DFT results

Crystal & Symmetry & Method & Density [g cm⁻³] & Average nearest-neighbor distance ⟨d$_{NN}$⟩ [Å] & Unit-cell parameter a [Å] & K–neighbour distance averaged over the 12 closest atoms [Å] & Ag–neighbour distance averaged over the 12 closest atoms [Å] \\
\hline
K$_{3}$Ag intermetallic & Pm$\bar{3}$m & DFT (PBE) & 1.930 & 4.091 & 5.786 & 4.091 & 4.091 \\